Computed values

At the r2SCAN+rVV10 level, the (110) surface of FeSi in Pm-3m (5.8 Å film) shows a work function of 5.00 eV.